Calculated properties

formula, system, functional, remark, result
hydroxylated alpha-Al2O3 (0001) surface with 15.3 bridging OH groups per square nanometre, "reaction O-H* + SiMe3(OMe) → O-SiMe3* + MeOH (first ligand exchange), slab model with a 1.37 nm² lateral cell", r²SCAN+rVV10, this method missed its lab check on barriers, energy barrier measured from the adsorbed state 1.60 eV; ETS relative to separated reactants 0.88 eV; reverse barrier from an intermediate 0.18 eV; overall energy barrier including desorption (largest rise from any state to a later one) 2.31 eV
amorphous SiO2 with 4.1 × 10¹⁴ Si-CH3 groups/cm², "etch step (*O)3Si(CH3) + HF(g) + HF(g) → (*O)2SiF(CH3) + *OH + HF(g) (HF breaking the Si-O back bond, with a second HF as the proton's relay), Si site with initial Si-O bond lengths of 1.61, 1.64 and 1.66 Å and Si-C of 1.84 Å, cleavage of the 1.66 Å bond, 1.45 nm² surface cell", HSE06-D3(BJ)//r²SCAN+rVV10 with a CCSD(T) cluster correction, r2SCAN+rVV10 missed its lab check on barriers; may include the release of crowding strain; one patch of a glass that a learned potential made; one site of one small amorphous model, activation energy Ea with respect to the adsorbed reactant state 1.28 eV; TS energy relative to isolated reactants 0.49 eV; reverse activation energy relative to the adsorbed products 2.35 eV
otherwise H-covered 4H-SiC(000-1), "reaction SiH3Cl(g) → SiH3* + Cl* (dissociative adsorption) at two neighbouring top atoms (bare C and bare C), 0.98 nm² cell", RPBE//r²SCAN+rVV10, r2SCAN+rVV10 missed its lab check on barriers; a spin crossing wasn't calculated; its electronic state is in doubt, "energy barrier measured from the adsorbed state 0.77 eV; ETS relative to separated reactants 0.97 eV; reverse reaction barrier 2.85 eV; overall activation energy, largest rise from any state to a later one 0.97 eV"
bare Si(001)-2×1 surface, "reaction SiH2Cl2(g) → SiHCl2* + H* (dissociative adsorption) at the two atoms of one dimer (bare Ge and bare Ge), slab model with a 2.36 nm² lateral cell", RPBE//r²SCAN+rVV10, r2SCAN+rVV10 missed its lab check on barriers, "energy barrier measured from the adsorbed state 0.66 eV; ETS relative to separated reactants 0.74 eV; reverse reaction barrier 1.64 eV; overall activation energy, largest rise from any state to a later one 0.74 eV"
amorphous InGaZnO4 surface with an OH density of 6.9 nm⁻², "reaction O-BCl2* + H2O → O-BCl(OH)* + HCl (co-reactant's ligand exchange; following O-H* + BCl3 → O-BCl2* + HCl; the grafted B is bonded to one O and one OH of the surface), slab model with a 1.16 nm² lateral cell", ωB97M-V//r²SCAN+rVV10, r2SCAN+rVV10 missed its lab check on barriers; one patch of a glass that a learned potential made; the barrier may be largely the molecule's release from another site; the saddle covers only part of the step; the saddle may be that of another motion, energy barrier measured from the adsorbed state 0.49 eV; ETS relative to separated reactants -0.53 eV; overall energy barrier including desorption (largest rise from any state to a later one) 1.02 eV
amorphous Si3N4 surface with 4.3 NH2 nm⁻² and 4.3 NH nm⁻², "reaction N-H* + MoO2(acac)2 → N-MoO2(acac)* + Hacac (MoO2(acac)2 = bis(acetylacetonato)dioxomolybdenum) at a full inhibitor layer of acetic acid (bound by AcOH + NH2* → C2H3O2* + NH3; 4.3 per nm²), less one molecule per cell,, 1.16 nm² of surface per supercell", optB88-vdW//r²SCAN+rVV10, not checked against measurements; crowded by its periodic images; its edge-sharing tetrahedra may be unusually reactive; one patch of a glass that a learned potential made; the slab has a lower form, reaction barrier from the adsorbed state 1.56 eV
pristine Cu(111), "reaction C4H4N* + H2 → pyrrole + H* at a full inhibitor layer of pyrrole (bound by pyrrole → C4H4N* + ½ H2; 4.0 per nm²), 1.48 nm² of surface per supercell", rev-vdW-DF2//r²SCAN+rVV10, r2SCAN+rVV10 missed its lab check on layers' densities and losses, "reaction barrier from the adsorbed state 0.88 eV; ETS relative to the separated reactants 0.81 eV; energy change of reaction from isolated reactants to adsorbed products -0.64 eV; reaction energy to the fully separated products, referenced to the separated reactants 0.19 eV; energy of the separated products relative to the separated reactants, with surface annealing 0.02 eV; by-product desorption energy 0.82 eV"
bare W(110), "reaction HfCp(OMe)3 → Hf(C5H5)(OMe)2* + OMe* (HfCp(OMe)3 = (cyclopentadienyl)trimethoxohafnium), 1.13 nm² cell", RPBE//r²SCAN+rVV10, r2SCAN+rVV10 missed its lab check on barriers, reaction barrier from the adsorbed state 0.39 eV; ETS relative to the separated reactants -0.41 eV
H-Si(111) surface with each top Si atom singly terminated, "etch step (*Si)3Si(NH2) + HCl(g) → (*Si)2SiCl(NH2) + *SiH (HCl breaking the Si-Si back bond), simulation box with 1.15 nm² in-plane area", HSE06-D3(BJ)//r²SCAN+rVV10 with a ωB97M-V cluster correction, r2SCAN+rVV10 missed its lab check on barriers; a lower path may exist, activation energy Ea with respect to the adsorbed reactant state 1.78 eV; TS energy relative to isolated reactants 1.52 eV; activation energy of the reverse reaction 1.57 eV
hydroxylated wz-ZnO(0001) with 5.6 bridging OH per nm², "reaction O-H* + SiH2Cl2 → O-SiH2Cl* + HCl (first ligand exchange), slab model with a 1.08 nm² lateral cell", HSE06-D3(BJ)//r²SCAN+rVV10, r2SCAN+rVV10 missed its lab check on barriers; a more strongly bound state lies off this path; the polar slab has an unscreened field; the products lie above the transition state; the saddle covers only part of the step, energy barrier measured from the adsorbed state 0.38 eV
amorphous HfO2 surface with an OH density of 6.7 nm⁻², "reaction C3H7O* → C3H6 + O* + H* at a full inhibitor layer of isopropanol (bound by iPrOH + OH* → C3H7O* + H2O; 5.0 per nm²), 1.19 nm² of surface per supercell", optB88-vdW//r²SCAN+rVV10, r2SCAN+rVV10 missed its lab check on layers' densities and losses; a lower path may exist; one patch of a glass that a learned potential made, activation energy 1.77 eV
(10-14) NiCl2 surface, "ligand transfer Cl* + HI → I* + HCl, which hands I to a top Ni atom (originally bonded to 5 Cl), periodic surface cell, 1.44 nm² in area", rev-vdW-DF2//r²SCAN+rVV10, r2SCAN+rVV10 missed its lab check on barriers; the saddle may be that of another motion, energy barrier from the adsorbed state 0.86 eV; transition state energy with respect to the separated reactants 0.47 eV; reverse activation energy from the adsorbed products 0.90 eV
pristine Mo(110), "reaction Mo(NtBu)2(NMe2)2 → Mo(NtBu)2(NMe2)* + NMe2* (Mo(NtBu)2(NMe2)2 = bis(tert-butylimido)bis(dimethylamido)molybdenum), 1.54 nm² of surface per supercell", optB88-vdW//r²SCAN+rVV10, r2SCAN+rVV10 missed its lab check on barriers, reaction barrier from the adsorbed state 0.63 eV; ETS relative to the separated reactants -4.02 eV
fluorosilicate glass (SiOF) with 7% F (modelled as Si36F8O68), "reaction Si-O + NH3 → Si-NH2 + H-O of one molecule with one Si-O bond, mean over 3 typical bonds", rev-vdW-DF2 on r²SCAN+rVV10 geometries, "barely checked against measurements; the glass is a bond-switching model; probably about 0.2 eV too low, to judge by coupled cluster on molecules; at some sites it includes the molecule's move from another atom, where it may react more easily", E_act with respect to the molecule's most favorable state next to the bond 1.74 eV
"H-covered Ge0.875Sn0.125(001) 2×1 surface, epitaxially strained by −1.9% to match Ge", "reaction H* + H* → H2(g) (recombinative desorption) at neighbouring atoms of two dimers in one row (Ge-H and Ge-H), slab model with a 2.56 nm² lateral cell", HSE06-D3(BJ)//r²SCAN+rVV10, r2SCAN+rVV10 missed its lab check on barriers; one random arrangement of the alloy, activation barrier 1.52 eV; reverse activation energy from the adsorbed products 0.12 eV
bare AlN(11-20) surface, "reaction Mg (adatom) + Al (top layer) → Mg (top layer) + Al (adatom) (an adatom's exchange into the top layer), slab model with a 1.07 nm² lateral cell", rev-vdW-DF2//r²SCAN+rVV10, not checked against measurements, activation barrier 1.58 eV; reverse reaction barrier 1.01 eV